| compound | symmetry | functional | result |
|---|---|---|---|
| GeN2V4Zn | P-6m2, No. 187 | r²SCAN | electrons per atom (filled shells, V 3d) 3.8; band centre from the Fermi level (filled shells, V 3d) -2.59 eV; electrons per atom (filled shells, Zn 3d) 10; band centre from the Fermi level (filled shells, Zn 3d) -7.17 eV; electrons per atom (filled shells, Ge 4s) 1.4; band centre from the Fermi level (filled shells, Ge 4s) -9.29 eV |
| intermetallic MgRhGa | P-6m2, No. 187 | r²SCAN | electrons per atom (filled shells, Rh 4d) 8.6; band centre from the Fermi level (filled shells, Rh 4d) -2.37 eV; electrons per atom (filled shells, Ga 4s) 1.3; band centre from the Fermi level (filled shells, Ga 4s) -6.74 eV; electrons per atom (filled shells, Ga 4p) 2.5; band centre from the Fermi level (filled shells, Ga 4p) -3.37 eV |
| C3H11ClNOP | P-1, No. 2 | r2SCAN+rVV10 | electrons per atom (filled shells, O 2p) 5.0; band centre from the valence band top (filled shells, O 2p) -2.00 eV; electrons per atom (filled shells, N 2p) 4.0; band centre from the valence band top (filled shells, N 2p) -6.79 eV; electrons per atom (filled shells, Cl 3p) 5.7; band centre from the valence band top (filled shells, Cl 3p) -0.20 eV |
| ScMnCoC2 (scandium manganese cobalt carbide) | I-4m2, No. 119 | r²SCAN | electrons per atom (filled shells, Sc 3d) 1.8; band centre from the Fermi level (filled shells, Sc 3d) -2.78 eV; electrons per atom (filled shells, Mn 3d) 5.8; band centre from the Fermi level (filled shells, Mn 3d) -2.52 eV; electrons per atom (filled shells, Co 3d) 7.7; band centre from the Fermi level (filled shells, Co 3d) -2.76 eV |
| ClHNPr | P63mc, No. 186 | r²SCAN | electrons per atom (filled shells, Pr 5d) 1.4; band centre from the valence band top (filled shells, Pr 5d) -1.91 eV; electrons per atom (filled shells, N 2p) 4.2; band centre from the valence band top (filled shells, N 2p) -1.30 eV; electrons per atom (filled shells, H 1s) 0.3; band centre from the valence band top (filled shells, H 1s) -3.77 eV |
| K2Na2P4O12·2H2O | P-1, No. 2 | r²SCAN | electrons per atom (filled shells, K 3p) 6.0; band centre from the valence band top (filled shells, K 3p) -10.40 eV; electrons per atom (filled shells, H 1s) 0.4; band centre from the valence band top (filled shells, H 1s) -5.67 eV; electrons per atom (filled shells, P 3p) 1.2; band centre from the valence band top (filled shells, P 3p) -5.15 eV |
| intermetallic Hf2CuAl3 | Cm, No. 8 | r²SCAN | electrons per atom (filled shells, Hf 5d) 3.2; band centre from the Fermi level (filled shells, Hf 5d) -2.23 eV; electrons per atom (filled shells, Cu 3d) 9.7; band centre from the Fermi level (filled shells, Cu 3d) -3.65 eV; electrons per atom (filled shells, Al 3p) 2.4; band centre from the Fermi level (filled shells, Al 3p) -3.30 eV |
| intermetallic CoNi5 | Cmmm, No. 65 | r²SCAN | electrons per atom (filled shells, Co 3d) 7.7; band centre from the Fermi level (filled shells, Co 3d) -2.93 eV; electrons per atom (filled shells, Ni 3d) 8.8; band centre from the Fermi level (filled shells, Ni 3d) -2.46 eV |
| MoS2Se6W3 | P3m1, No. 156 | r2SCAN+rVV10 | electrons per atom (filled shells, S 3p) 4.3; band centre from the valence band top (filled shells, S 3p) -4.40 eV |
| Sr2MnPd4As3 (strontium manganese palladium arsenide) | P-4m2, No. 115 | r²SCAN | electrons per atom (filled shells, Mn 3d) 5.5; band centre from the Fermi level (filled shells, Mn 3d) -3.63 eV; electrons per atom (filled shells, Pd 4d) 9.4; band centre from the Fermi level (filled shells, Pd 4d) -3.42 eV; electrons per atom (filled shells, As 4s) 1.7; band centre from the Fermi level (filled shells, As 4s) -11.51 eV |
| YAm6O12 (yttrium americium oxide) | R-3, No. 148 | r²SCAN | electrons per atom (filled shells, O 2p) 4.7; band centre from the Fermi level (filled shells, O 2p) -3.65 eV |
| hexagonal lutetium oxide | - | r²SCAN | electrons per atom (filled shells, Lu 5d) 1.2; band centre from the valence band top (filled shells, Lu 5d) -2.85 eV; electrons per atom (filled shells, Lu 4f) 14; band centre from the valence band top (filled shells, Lu 4f) -1.91 eV; electrons per atom (filled shells, O 2p) 4.9; band centre from the valence band top (filled shells, O 2p) -2.22 eV |
| La4NiGe (lanthanum nickel germanide) | C2/c, No. 15 | r²SCAN | electrons per atom (filled shells, Ge 4s) 1.4; band centre from the Fermi level (filled shells, Ge 4s) -8.00 eV; electrons per atom (filled shells, Ge 4p) 2.9; band centre from the Fermi level (filled shells, Ge 4p) -1.85 eV |
| Sc3PtGe3 (scandium platinum germanide) | C2/m, No. 12 | r²SCAN | electrons per atom (filled shells, Sc 3d) 1.9; band centre from the Fermi level (filled shells, Sc 3d) -1.99 eV; electrons per atom (filled shells, Pt 5d) 9.0; band centre from the Fermi level (filled shells, Pt 5d) -4.17 eV; electrons per atom (filled shells, Ge 4s) 1.4; band centre from the Fermi level (filled shells, Ge 4s) -9.16 eV |
| AsLa4S2Si | P2/m, No. 10 | r2SCAN+rVV10 | electrons per atom (filled shells, La 5d) 2.0; electrons per atom (filled shells, La 4f) 0.2; band centre from the Fermi level (filled shells, La 4f) -2.10 eV; electrons per atom (filled shells, Si 3p) 3.0; band centre from the Fermi level (filled shells, Si 3p) -1.21 eV; electrons per atom (filled shells, As 4s) 1.5 |
| Cs2KNaTe2 (cesium potassium sodium telluride) | Ibam, No. 72 | r2SCAN+rVV10 | electrons per atom (filled shells, Cs 5p) 6.0; band centre from the valence band top (filled shells, Cs 5p) -8.49 eV; electrons per atom (filled shells, K 3p) 6.0; band centre from the valence band top (filled shells, K 3p) -13.63 eV; electrons per atom (filled shells, Te 5s) 1.8; band centre from the valence band top (filled shells, Te 5s) -8.99 eV |